DFT (r2SCAN) gives HfTi4C2N3 in I4mm a lattice parameter a of 3.070 Å and a cell parameter along the c axis of 21.78 Å. DFT (r2SCAN) gives YSc7 in Fm-3m a lattice parameter a of 9.404 Å. DFT (r2SCAN) gives tantalum on the ytterbium site in YbRhIn5 in P4/mmm, no. 123 (1 in every 4 substituted) a lattice parameter a of 4.592 Å, a cell parameter along the c axis of 7.362 Å, an average distance from the impurity site to the 12 nearest atoms of 3.150 Å and a relative variation of the volume per atom of -2.448 %. DFT (r2SCAN) predicts that WPd6Zn in P4/mmm, no. 123 has a lattice parameter a of 3.887 Å and a cell parameter along the c axis of 7.777 Å. DFT (r2SCAN) predicts that Cd6SSe2Te3 in Pmm2, no. 25 has a lattice parameter a of 4.465 Å, a cell length b of 13.41 Å and a cell parameter along the c axis of 6.271 Å. DFT (r2SCAN) gives Te substituting for Se (site 1 of 3) in Cu3SbSe4 in Pmn21 (1 in 16) a lattice parameter a of 8.001 Å, a cell length b of 6.920 Å, a cell parameter along the c axis of 6.626 Å, an average distance from the impurity site to the 4 nearest atoms of 2.602 Å and a relative variation of the volume per atom of 1.391 %. DFT (r2SCAN) gives MgV4GaC2 in P-6m2, no. 187 a lattice parameter a of 2.935 Å, a cell parameter along the c axis of 13.39 Å, a theoretical density of 5.353 g/cm^3, an average nearest-neighbor distance ⟨d_NN⟩ of 2.207 Å and a min. internuclear distance of 1.995 Å. DFT (r2SCAN) gives arsenic on the antimony site (next to 2 Mo, 3 Sb and 1 V) in VMoSb4 in Cm, no. 8 (1 in every 24 substituted) a lattice parameter a of 10.01 Å, a cell length b of 3.611 Å, a cell parameter along the c axis of 8.087 Å, an average distance from the impurity site to the 6 nearest atoms of 2.751 Å and a relative variation of the volume per atom of -1.033 %. DFT (r2SCAN) gives Zn3Al2Sn3N8 in Pm, no. 6 a lattice parameter a of 5.764 Å, a cell length b of 3.336 Å and a cell parameter along the c axis of 10.77 Å. DFT (r2SCAN) gives Ge substituting for As in CaAgAsO4 in Cmcm (1 in 4) a lattice parameter a of 5.890 Å, a cell length b of 9.352 Å, a cell parameter along the c axis of 6.996 Å, an average distance from the impurity site to the 4 nearest atoms of 1.757 Å and a relative variation of the volume per atom of -0.708 %. DFT (r2SCAN) gives iodine on the sulfur site (next to 2 Ac, 1 La and 3 Rb) in Rb2AcLaS4 in P2/m, no. 10 (1 in every 16 substituted) a lattice parameter a of 7.628 Å, a cell length b of 4.397 Å, a cell parameter along the c axis of 8.138 Å, an average distance from the impurity site to the 6 nearest atoms of 3.406 Å and a relative variation of the volume per atom of 1.357 %. DFT (r2SCAN) predicts that manganese on the zirconium site (8-fold site) in Zr3GeO8 in I-42m, no. 121 (1 in every 6 substituted) has a lattice parameter a of 4.993 Å, a cell parameter along the c axis of 10.44 Å, an average distance from the impurity site to the 8 nearest atoms of 2.183 Å and a relative variation of the volume per atom of -1.551 %.